r²SCAN predicts that the technetium silicide Tc₅Si₃ (space group P6₃/mcm, hexagonal) has a bulk modulus B of 277 GPa.
r²SCAN+rVV10 gives the potassium copper sulfide KCu₃S₂ (space group P3̄m1, trigonal) a bulk modulus B of 24 GPa.
r²SCAN predicts that the Ag-Al compound AgAl₃ (space group Pm3̄m, cubic) has a bulk modulus B of 94 GPa.
r²SCAN predicts that the chromium boride CrB₃ (space group R3̄m, rhombohedral) has a bulk modulus B of 294 GPa.
r²SCAN predicts that W2Si3O12 (space group R-3c) has a bulk modulus B of 108 GPa.
r²SCAN+rVV10 gives MgGeSe₃ (space group Pm, monoclinic) a bulk modulus B of 32 GPa.
r²SCAN predicts that Ag2InAlTe4 (space group Pc) has a bulk modulus B of 43 GPa.
r²SCAN+rVV10 gives GeAs2Te4 (space group C2/m) a bulk modulus B of 29 GPa.
GGA-PBEsol gives the Sc-Ta-Co-Bi compound ScTaCo₂Bi₂ (space group I4̄2d, tetragonal) a bulk modulus B of 134 GPa.
r²SCAN predicts that MgIn₂GeP₄ (space group Pmn2₁, orthorhombic) has a bulk modulus B of 69 GPa.
r²SCAN predicts that VFe2Co (space group F-43m) has a bulk modulus B of 178 GPa.
r²SCAN gives Ge₃Si₃As (space group Pnma, orthorhombic) a bulk modulus B of 72 GPa.
r²SCAN+rVV10 predicts that Rb₂SnCl₂F₂ (space group Pnma, orthorhombic) has a bulk modulus B of 18 GPa.
r²SCAN+U predicts that the potassium vanadium oxide KV₄O₉ (space group Pc, monoclinic) has a bulk modulus B of 33 GPa.
r²SCAN gives the Mg-Mn-Cu-Bi compound Mg₂MnCu₃Bi₃ (space group Imm2, orthorhombic) a bulk modulus B of 67 GPa.
r²SCAN+rVV10 predicts that Pb₅Bi₄Ge₂Te₁₃ (space group P1̄, triclinic) has a bulk modulus B of 32 GPa.
r²SCAN predicts that Sc4ZnAl3 (space group R-3m) has a bulk modulus B of 82 GPa.
GGA-PBEsol predicts that the rhenium osmium nitride Re₃OsN (space group P6₃mc, hexagonal) has a bulk modulus B of 418 GPa.
r²SCAN+U predicts that TiNb4V3O10 (space group C2/c) has a bulk modulus B of 189 GPa.
r²SCAN gives ScAlTeO₆ (space group P3̄1c, trigonal) a bulk modulus B of 182 GPa.
r²SCAN predicts that the barium molybdenum oxide Ba₂MoO₅ (space group I4cm, tetragonal) has a bulk modulus B of 46 GPa.
r²SCAN predicts that RhAsSe (space group P2₁3, cubic) has a bulk modulus B of 143 GPa.
r²SCAN predicts that TmAgSe2 (space group P-3m1) has a bulk modulus B of 64 GPa.
r²SCAN gives BeAl₂SiO₆ (space group P2₁/c, monoclinic) a bulk modulus B of 216 GPa.